Computed values

Task: estimate the optB86b-vdW result for TiZrSe4 [P2/m].
Answer: total magnetic moment per atom 0.00 μB per atom

Task: estimate the GGA-PBE result for Ta3K2Se6 [P-62m].
Answer: total magnetic moment per atom 0.00 μB per atom

Task: estimate the r²SCAN result for Nd2P2SeS [P-1] (remark: 4f moments left out).
Answer: total magnetic moment per atom 0.00 μB per atom

Task: estimate the r²SCAN+rVV10 result for CuCaN [P42/mmc].
Answer: total magnetic moment per atom 0.00 μB per atom

Q: What does r²SCAN+rVV10 give for Be2CaP2 [P-3m1]?
A: The total magnetic moment per atom is 0.00 μB per atom.

Task: estimate the r²SCAN+rVV10 result for okayamalite (Ca2SiB2O7).
Answer: total magnetic moment per atom 0.00 μB per atom

Task: estimate the r²SCAN result for La2ScNi2 [R-3].
Answer: total magnetic moment per atom 0.00 μB per atom

Q: What does r²SCAN+rVV10 give for Rb2TeI6 [Fm-3m]?
A: The total magnetic moment per atom is 0.00 μB per atom.

Task: estimate the r²SCAN result for MgAu3 [I4/mmm].
Answer: total magnetic moment per atom 0.00 μB per atom

Q: What does rev-vdW-DF2 give for LaTeI [Pmmn]?
A: The total magnetic moment per atom is 0.00 μB per atom.

Q: What does r²SCAN give for AlGaNd2O6 [P21/c] (remark: 4f moments left out)?
A: The total magnetic moment per atom is 0.00 μB per atom.

Q: What does HSE06+D3 give for zinc-blende copper(I) iodide?
A: The total magnetic moment per atom is 0.00 μB per atom.

Task: estimate the r²SCAN result for NaGe2N3 [Cc].
Answer: total magnetic moment per atom 0.00 μB per atom

Q: What does r²SCAN+rVV10 give for Rb2O (rubidium oxide) [P-3m1]?
A: The total magnetic moment per atom is 0.00 μB per atom.

Task: estimate the r²SCAN result for Ta2N [P-31m].
Answer: total magnetic moment per atom 0.00 μB per atom

Q: What does r²SCAN give for MgRb3H5 [I4/mcm]?
A: The total magnetic moment per atom is 0.00 μB per atom.